Calculated properties

Crystal	Space group	Case	Functional	Lowest zone-centre optic mode frequency (negative when imaginary) [cm⁻¹]
Si5CGe4	I-4m2	at 12 GPa	DFT (r2SCAN)	68.95
Cs₃CuF₆	P-1, #2	-	DFT (r2SCAN)	30.32